DFT results

TlNiAsO4 (C2/c) by PBE+U => cell parameter a 6.479 Å, b-axis length 7.705 Å, c-axis lattice parameter 18.54 Å, angle between the a and c axes of the conventional cell 95.30 degrees
LaYSc₂O₆ (P4/mmm, tetragonal) by DFT (LDA) (remark: doubtful: it includes the strain energy of another functional's geometry) => formation energy per atom -3.60 eV atom⁻¹
H₂ZnSO₅ (P1̄, triclinic) by DFT-PBEsol => m_e* 0.49 m₀
CdHgSeTe (R3m, rhombohedral), uniaxially strained by +0.5% along [0001] by DFT-PBEsol => strain-induced change in total energy 0.113 meV atom⁻¹, uniaxial stress σ (positive in tension) 0.275 GPa
wolframite-type MgWO4 (P2/c), -0.8% biaxial strain in the (100) plane by AM05 (remark: doubtful: the differences between the cells may be largely numerical noise or rounding) => m_e* 2.12 m₀
Ag₂Cu₃Se₄ (P4̄3m, cubic), -0.8% isotropic strain within the (001) plane by DFT-PBEsol (remark: doubtful) => density of states N(E) averaged over approximately E_F ± 0.2 eV 0.725 states/eV per atom
Rb2PdTe2 (Immm), +3% biaxial strain in the (001) plane by DFT (LDA) => softest optical mode frequency at q = 0 (negative if unstable) 42.33 cm-1
elemental bismuth (C2/m, monoclinic) by DFT-PBEsol (remark: doubtful) => density of states N(E) averaged over approximately E_F ± 0.2 eV 0.587 states/eV per atom, mean Fermi velocity ⟨v_F⟩ 12.55 10⁵ m/s
Cd₂AsBr (P3m1, trigonal), in the Cd₂AsCl lattice by DFT (r2SCAN) => computed VBM–CBM gap 0.00 eV
ZrCo₃B₂ (P6/mmm, hexagonal) by PET-OMAD-S (machine-learned potential) (remark: without LO-TO splitting) => highest optical phonon frequency at Γ 655 cm-1
CuPt-ordered InAlP₂ (R3m, rhombohedral), +2.25% uniaxial deformation along [112̄0], cell otherwise fixed by GFN1-xTB (tight binding) => strain-induced change in total energy 4.032 meV atom⁻¹, uniaxial stress σ (positive in tension) 2.378 GPa
Al₂AsSb (R3m, rhombohedral), +1% isotropic strain within the (112̄0) plane by CHGNet 0.3.0 (machine-learned potential) => strain-induced change in total energy 0.648 meV atom⁻¹, half-trace of the in-plane stress tensor (compression negative) 0.357 GPa
Zn₅SSe₃Te (Imm2, orthorhombic), +3% isotropic strain within the (001) plane by PET-OMAD-S (machine-learned potential) => cell volume per atom 23.3 Å3/atom
CoFe (R3̄m, rhombohedral) by DFT-PBE => formation energy per atom 0.06 eV atom⁻¹
KLaTi₂O₆ (Pmm2, orthorhombic) by hybrid DFT (HSE06) => computed E_g (direct) 3.698 eV
InAlGa₂S₆ (Cm, monoclinic), uniaxially strained by -0.75% along [010] by HSE06@PBE => computed VBM–CBM gap 2.54 eV
calcium titanium oxide (Amm2, orthorhombic) by DFT-PBEsol => average ε_∞ 5.745, direction-averaged n(0) 2.397; vs experiment: CaTiO3 (Pnma): electronic permittivity 6 (from n squared); CaTiO3 (perovskite, Pnma): refractive index 2.38 (at 589 nm, single value)
Ta₃B₂Si (P3̄m1, trigonal), uniaxially strained by +2.4% along [0001] by DFT (LDA) => density of states N(E) averaged over approximately E_F ± 0.2 eV 0.415 states/eV per atom, strain-induced change in total energy 4.021 meV atom⁻¹, uniaxial stress σ (positive in tension) 3.997 GPa
Pb₂TiSnO₆ (Pmm2, orthorhombic), in the Ba₂TiSnO₆ lattice by DFT-PBE => computed E_g (direct) 1.775 eV
Al2NP (R3m), +1.5% biaxial strain in the (0001) plane, other dimensions held by DFT-PBE => nearest-neighbor distance averaged over all atoms 2.054 Å, shortest N nearest-neighbour distance 1.916 Å, largest N–ligand distance in the first coordination shell 2.107 Å
Li₄ScNbN₄ (P2/m, monoclinic) by PET-OMat-S (machine-learned potential) => cell volume per atom 9.7 Å3/atom
K₆SbPTe₈ (Amm2, orthorhombic) by DFT-PBE => orientationally averaged effective hole mass (harmonic average) 1.079 m₀
WSn₂ (P6₂22, hexagonal) by MACE-MPA-0 (machine-learned potential) (remark: without LO-TO splitting) => highest optical phonon frequency at Γ 154 cm-1
InGa₂P₂Sb (P3m1, trigonal) by PET-MAD-S 1.6 (machine-learned potential) => elastic stiffness constant C44 28.60 GPa